Calculated properties

When the (110) surface of CaLaNiCu (Amm2) (5.7 Å film) is calculated with optPBE-vdW, the D(E) averaged from about 0.2 eV below to about 0.2 eV above E_F is 0.823 states/eV per atom.
We ran PBEsol on the (100) surface of Bi2CaNbO8 (Cmmm) (d_slab = 10.4 Å) and found that its D(E) averaged from about 0.2 eV below to about 0.2 eV above E_F is 0.177 states/eV per atom.
We ran r2SCAN+SOC on a sheet of TaWS3Se (Cm) (1 layer) and found that its D(E) averaged from about 0.2 eV below to about 0.2 eV above E_F is 0.432 states/eV per atom.
When the (100) surface of Sn3TeSe3 (P21/m) (8.8 Å film) is calculated with r2SCAN, the D(E) averaged from about 0.2 eV below to about 0.2 eV above E_F is 0.296 states/eV per atom.
When the (11-20) surface of SrAl (R-3m) (8.9 Å film) is calculated with r2SCAN, the D(E) averaged from about 0.2 eV below to about 0.2 eV above E_F is 0.984 states/eV per atom.
We ran rev-vdW-DF2 on WB2 (tungsten diboride) (R-3m) and found that its D(E) averaged from about 0.2 eV below to about 0.2 eV above E_F is 0.133 states/eV per atom.
We ran HSE06 on Ag2MgPt5 (I4/mmm) and found that its D(E) averaged from about 0.2 eV below to about 0.2 eV above E_F is 0.574 states/eV per atom.
We ran PBEsol on the (001) surface of Nb10Ti (C2/m) (d_slab = 6.2 Å) and found that its D(E) averaged from about 0.2 eV below to about 0.2 eV above E_F is 1.105 states/eV per atom.
We ran HSE06 on the (101) surface of La3N6Ti2 (I4/mmm) (d_slab = 7.7 Å) and found that its D(E) averaged from about 0.2 eV below to about 0.2 eV above E_F is 0.109 states/eV per atom.
When a (0001)-cut slab of Bi3Mn2 (~9 Å thick) is calculated with PBEsol, the D(E) averaged from about 0.2 eV below to about 0.2 eV above E_F is 0.785 states/eV per atom, the degree of spin polarisation around E_F is -8.45 % and the largest atomic spin magnetic moment is 3.844 Bohr magnetons.
When the (110) surface of Ti4CrPd3 (P4/mmm) (6.2 Å film) is calculated with r2SCAN, the D(E) averaged from about 0.2 eV below to about 0.2 eV above E_F is 0.809 states/eV per atom, the degree of spin polarisation around E_F is 6.94 % and the largest atomic spin magnetic moment is 3.116 Bohr magnetons.
We ran PBEsol on the (10-11) surface of In2Se6Ta3 (R32) (d_slab = 5.0 Å) and found that its D(E) averaged from about 0.2 eV below to about 0.2 eV above E_F is 0.370 states/eV per atom.
When AuAg (Pmma) is calculated with r2SCAN+SOC, the D(E) averaged from about 0.2 eV below to about 0.2 eV above E_F is 0.255 states/eV per atom and the mean magnitude of the group velocity on the Fermi surface is 12.23 10⁵ m/s.
We ran LDA on Hf3ZrRh2 (P4/mmm) and found that its D(E) averaged from about 0.2 eV below to about 0.2 eV above E_F is 0.804 states/eV per atom.
We ran vdW-DF-cx on the (10-10) surface of Ga3Ir2NiTi3 (P-62m) (d_slab = 12.3 Å) and found that its D(E) averaged from about 0.2 eV below to about 0.2 eV above E_F is 0.725 states/eV per atom.
When the (100) surface of MnFeSn4 (I422) (9.7 Å film) is calculated with LDA, the D(E) averaged from about 0.2 eV below to about 0.2 eV above E_F is 0.937 states/eV per atom, the degree of spin polarisation around E_F is -28.42 % and the largest atomic spin magnetic moment is 2.804 Bohr magnetons.
We ran SG4 on a (100)-cut slab of NNiSiY (ca. 7 Å thick, in the ordered crystal's own setting, outermost Ni sites occupied by Co) and found that its D(E) averaged from about 0.2 eV below to about 0.2 eV above E_F is 0.426 states/eV per atom.
When Au2ZnAl2 (Pmmn) is calculated with SOGGA, the D(E) averaged from about 0.2 eV below to about 0.2 eV above E_F is 0.233 states/eV per atom.
When the (100) surface of HfPd2Si2 (I4/mmm) (d_slab = 5.8 Å) is calculated with r2SCAN, the D(E) averaged from about 0.2 eV below to about 0.2 eV above E_F is 0.613 states/eV per atom.
When C3Hf2Nb (P-3m1) is calculated with vdW-DF3-opt2, the D(E) averaged from about 0.2 eV below to about 0.2 eV above E_F is 0.270 states/eV per atom.
We ran LDA on Au2Pd6Pt (C2/m) and found that its D(E) averaged from about 0.2 eV below to about 0.2 eV above E_F is 1.601 states/eV per atom.
We ran r2SCAN+SOC on the (10-10) surface of GaIn2La3 (P-3m1) (d_slab = 4.7 Å) and found that its D(E) averaged from about 0.2 eV below to about 0.2 eV above E_F is 0.873 states/eV per atom.
We ran r2SCAN on the (010) surface of Au5Hf (C2/m) (d_slab = 7.9 Å) (remark: doubtful) and found that its D(E) averaged from about 0.2 eV below to about 0.2 eV above E_F is 0.434 states/eV per atom.
When the (001) surface of Ti2AlO5 (Cmcm) (19.3 Å film) is calculated with optPBE-vdW, the D(E) averaged from about 0.2 eV below to about 0.2 eV above E_F is 0.508 states/eV per atom.